Q: What does r2SCAN+D3(BJ) give for Al2 Ca2 Te5 (P-3m1, no. 164)?
A: The single-crystal elastic constant C13 is 13.28 GPa, the single-crystal elastic constant C33 is 40.18 GPa, the single-crystal elastic constant C44 is 11.49 GPa and the isotropic Poisson ratio (VRH) is 0.270.

Task: estimate the r2SCAN result for B2 Fe1 Ir1 Sc1 (I-4m2, no. 119).
Answer: single-crystal elastic constant C13 126.6 GPa, single-crystal elastic constant C33 376.2 GPa, single-crystal elastic constant C44 131.2 GPa, largest local magnetic moment (spin contribution) 2.319 μ_B, isotropic Poisson ratio (VRH) 0.279 and polycrystalline longitudinal sound velocity 6.431 km s⁻¹

Task: estimate the PBEsol result for Al1 Ca1 Cu2 (R-3m, no. 166) (using the BaCu2Al cell parameters).
Answer: single-crystal elastic constant C13 -5.68 GPa, single-crystal elastic constant C33 42.39 GPa, single-crystal elastic constant C44 4.41 GPa and isotropic Poisson ratio (VRH) 0.246

Task: estimate the r2SCAN result for Ir1 Pt1 (I4_1/amd, no. 141).
Answer: single-crystal elastic constant C13 244.2 GPa, single-crystal elastic constant C33 489.4 GPa, single-crystal elastic constant C44 162.3 GPa, isotropic Poisson ratio (VRH) 0.307, polycrystalline longitudinal sound velocity 4.879 km s⁻¹ and polycrystalline shear wave velocity 2.575 km s⁻¹

Task: estimate the vdW-DF2 result for Al2 Cd1 Zr1 (P4/mmm, no. 123) (using the ZrGaAl2 cell parameters).
Answer: single-crystal elastic constant C13 60.03 GPa, single-crystal elastic constant C33 185.5 GPa, single-crystal elastic constant C44 59.40 GPa, isotropic Poisson ratio (VRH) 0.256, polycrystalline longitudinal sound velocity 5.881 km s⁻¹ and polycrystalline shear wave velocity 3.366 km s⁻¹

Task: estimate the r2SCAN result for Cs1 Ir1 S2 (P6_3/mmc, no. 194).
Answer: single-crystal elastic constant C13 40.74 GPa, single-crystal elastic constant C33 101.8 GPa, single-crystal elastic constant C44 35.15 GPa, isotropic Poisson ratio (VRH) 0.261, polycrystalline longitudinal sound velocity 4.302 km s⁻¹ and polycrystalline shear wave velocity 2.445 km s⁻¹

Task: estimate the r2SCAN result for Sc2O (P-3m1).
Answer: single-crystal elastic constant C13 64.25 GPa, single-crystal elastic constant C33 216.5 GPa, single-crystal elastic constant C44 35.97 GPa, isotropic Poisson ratio (VRH) 0.282, polycrystalline longitudinal sound velocity 7.104 km s⁻¹ and polycrystalline shear wave velocity 3.912 km s⁻¹

Task: estimate the r2SCAN result for ordered Fe3Ga0.5Al0.5 (P4/mmm, no. 123).
Answer: single-crystal elastic constant C13 163.2 GPa, single-crystal elastic constant C33 183.2 GPa, single-crystal elastic constant C44 132.9 GPa, largest local magnetic moment (spin contribution) 2.579 μ_B and isotropic Poisson ratio (VRH) 0.363

Task: estimate the r2SCAN result for Ba1 Bi1 Cs1 (P4/nmm, no. 129) (P = 3 GPa).
Answer: single-crystal elastic constant C13 19.11 GPa, single-crystal elastic constant C33 34.67 GPa, single-crystal elastic constant C44 0.96 GPa, isotropic Poisson ratio (VRH) 0.420, polycrystalline longitudinal sound velocity 2.196 km s⁻¹ and polycrystalline shear wave velocity 0.814 km s⁻¹

Q: What does AM05 give for Ge1 Li2 Pb1 Se4 (I-42m, no. 121)?
A: The single-crystal elastic constant C13 is 30.59 GPa, the single-crystal elastic constant C33 is 46.47 GPa, the single-crystal elastic constant C44 is 19.43 GPa, the isotropic Poisson ratio (VRH) is 0.307, the polycrystalline longitudinal sound velocity is 3.466 km s⁻¹ and the polycrystalline shear wave velocity is 1.831 km s⁻¹.

Q: What does PBEsol give for Co4 Cu3 (I4/mmm, no. 139)?
A: The single-crystal elastic constant C13 is 176.7 GPa, the single-crystal elastic constant C33 is 248.0 GPa, the single-crystal elastic constant C44 is 130.3 GPa, the largest local magnetic moment (spin contribution) is 1.523 μ_B, the isotropic Poisson ratio (VRH) is 0.316 and the polycrystalline longitudinal sound velocity is 5.725 km s⁻¹.

Task: estimate the r2SCAN result for Ag1 In1 Se4 Si1 (I-4, no. 82).
Answer: single-crystal elastic constant C13 27.45 GPa, single-crystal elastic constant C33 47.89 GPa, single-crystal elastic constant C44 24.46 GPa, isotropic Poisson ratio (VRH) 0.272, polycrystalline longitudinal sound velocity 3.365 km s⁻¹ and polycrystalline shear wave velocity 1.882 km s⁻¹

Task: estimate the r2SCAN result for ordered Ga0.5Al0.5As0.75Sb0.25 (R3m, no. 160).
Answer: single-crystal elastic constant C13 32.06 GPa, single-crystal elastic constant C33 142.2 GPa, single-crystal elastic constant C44 36.18 GPa, isotropic Poisson ratio (VRH) 0.245, hardness (Vickers, empirical estimate) 6.208 GPa and polycrystalline longitudinal sound velocity 5.148 km s⁻¹

Task: estimate the PBEsol result for MoWC2 (P-6m2) (on the lattice of NbMoC2).
Answer: single-crystal elastic constant C13 133.9 GPa, single-crystal elastic constant C33 837.8 GPa, single-crystal elastic constant C44 257.7 GPa, isotropic Poisson ratio (VRH) 0.193, polycrystalline longitudinal sound velocity 7.415 km s⁻¹ and polycrystalline shear wave velocity 4.574 km s⁻¹

Task: estimate the PBEsol result for CaSiN2 (I-42d).
Answer: single-crystal elastic constant C13 109.8 GPa, single-crystal elastic constant C33 133.4 GPa, single-crystal elastic constant C44 111.1 GPa, isotropic Poisson ratio (VRH) 0.269, polycrystalline longitudinal sound velocity 8.587 km s⁻¹ and polycrystalline shear wave velocity 4.829 km s⁻¹

Task: estimate the PBEsol result for Y3Co7Ni2 (R-3m).
Answer: single-crystal elastic constant C13 98.67 GPa, single-crystal elastic constant C33 232.6 GPa, single-crystal elastic constant C44 49.44 GPa, largest local magnetic moment (spin contribution) 1.215 μ_B, isotropic Poisson ratio (VRH) 0.346 and polycrystalline longitudinal sound velocity 5.125 km s⁻¹

Q: What does PBEsol give for TiCu2Al (P4/mmm)?
A: The single-crystal elastic constant C13 is 119.3 GPa, the single-crystal elastic constant C33 is 183.7 GPa, the single-crystal elastic constant C44 is 109.3 GPa, the largest local magnetic moment (spin contribution) is 0.521 μ_B, the isotropic Poisson ratio (VRH) is 0.293 and the polycrystalline longitudinal sound velocity is 5.994 km s⁻¹.

Q: What does PBEsol give for Ir1 Mg2 Pt9 (P4/mmm, no. 123)?
A: The single-crystal elastic constant C13 is 190.8 GPa, the single-crystal elastic constant C33 is 332.7 GPa, the single-crystal elastic constant C44 is 116.4 GPa, the isotropic Poisson ratio (VRH) is 0.323, the polycrystalline longitudinal sound velocity is 4.447 km s⁻¹ and the polycrystalline shear wave velocity is 2.275 km s⁻¹.

Q: What does r2SCAN give for Sc2ZrPd (P4/mmm)?
A: The single-crystal elastic constant C13 is 67.00 GPa, the single-crystal elastic constant C33 is 106.1 GPa, the single-crystal elastic constant C44 is 46.88 GPa, the isotropic Poisson ratio (VRH) is 0.305, the polycrystalline longitudinal sound velocity is 4.952 km s⁻¹ and the polycrystalline shear wave velocity is 2.622 km s⁻¹.

Task: estimate the PBEsol result for Ac2 Hf1 N2 Se2 (I4/mmm, no. 139).
Answer: single-crystal elastic constant C13 39.91 GPa, single-crystal elastic constant C33 142.1 GPa, single-crystal elastic constant C44 39.57 GPa, median optical transition energy 5.051 eV, isotropic Poisson ratio (VRH) 0.251 and polycrystalline longitudinal sound velocity 4.451 km s⁻¹

Task: estimate the r2SCAN result for Cl4 I2 K2 Te1 (I4/m, no. 87).
Answer: single-crystal elastic constant C13 9.79 GPa, single-crystal elastic constant C33 21.41 GPa, single-crystal elastic constant C44 7.25 GPa, isotropic Poisson ratio (VRH) 0.289, polycrystalline longitudinal sound velocity 2.302 km s⁻¹ and polycrystalline shear wave velocity 1.253 km s⁻¹

Q: What does vdW-DF3-opt2 give for Bi3O4I (P4/mmm)?
A: The single-crystal elastic constant C13 is 34.66 GPa, the single-crystal elastic constant C33 is 74.95 GPa, the single-crystal elastic constant C44 is 27.16 GPa, the isotropic Poisson ratio (VRH) is 0.274, the polycrystalline longitudinal sound velocity is 3.574 km s⁻¹ and the polycrystalline shear wave velocity is 1.993 km s⁻¹.

Task: estimate the r2SCAN result for YSc4AlN6 (P3m1).
Answer: single-crystal elastic constant C13 92.77 GPa, single-crystal elastic constant C33 451.9 GPa, single-crystal elastic constant C44 141.9 GPa, isotropic Poisson ratio (VRH) 0.218, polycrystalline longitudinal sound velocity 9.334 km s⁻¹ and polycrystalline shear wave velocity 5.602 km s⁻¹

Task: estimate the r2SCAN result for Mn1 P1 Pd1 (P-62m, no. 189) (remark: not the ground state).
Answer: single-crystal elastic constant C13 81.31 GPa, single-crystal elastic constant C33 177.0 GPa, single-crystal elastic constant C44 28.80 GPa, largest local magnetic moment (spin contribution) 4.067 μ_B, isotropic Poisson ratio (VRH) 0.357 and polycrystalline longitudinal sound velocity 4.875 km s⁻¹